Computed values

* low-cristobalite SiO<sub>2</sub> (101) facet terminated by single silanols at 4.9/nm², O atom (in a molecule with no bond to the surface; bonded to C; accepting 2 H bonds from O) of intact adsorbed acetone, surface coverage 0.61 nm⁻²: r2SCAN ΔSCF on r2SCAN+rVV10 geometries (remark: its lab check passed, but had no case like this) core-level O 1s binding energy (from the vacuum level of the adsorbate-free surface, calibrated to one measured line) 538.40 eV, core-level O 1s binding-energy shift (relative to the substrate's own line) 0.43 eV, initial-state part of the O 1s shift (relative to the substrate's own line) 0.56 eV, final-state (screening) part of the O 1s shift (relative to the substrate's own line) -0.13 eV